First-principles data

Formula, Symmetry, System, Functional, Result
ordered ReS0.5Te1.5, "P-1, triclinic", "sheet, 2L", vdW-DF, EA 3.95 eV
Ru2SnPb3, "Fmm2, orthorhombic", -, r2SCAN+rVV10, heat of formation 0.13 eV atom⁻¹
IrPt, -, "(001) film, ca. 8 Å thick, outermost iridium exchanged for cobalt", DFT-r2SCAN, net spin moment 0.71 μB/atom
NaTlO2, P63/mmc, "neutral O vacancy, 32-atom cell", vdW-DF3-opt2, calculated maximum bandgap in the neighbourhood of the Fermi energy 0.330 eV; calculated gap between the highest occupied and lowest unoccupied levels 0.330 eV